compound  case  theory  remark  stable charge state q for any E_F in the a-InGaZn₄O₇ gap [e]
lithium interstitial near the heterointerface of an amorphous HfO₂ film on amorphous InGaZn₄O₇  1.6 Å into the amorphous InGaZn4O7 from interface 2, bonded to 4 O + 1 Zn at charge +1  HSE06  one site in one model; shallow levels aren't counted; includes a wider rearrangement of the stack  1
substitutional aluminum (Al_Zn) near the interface in an amorphous Al₂O₃-on-InGaZn₄O₇ stack, both layers amorphous  4-coordinated site (all O) in amorphous InGaZn₄O₇, 2.4 Å away from interface 2  HISS  one site in one model; shallow levels aren't counted  1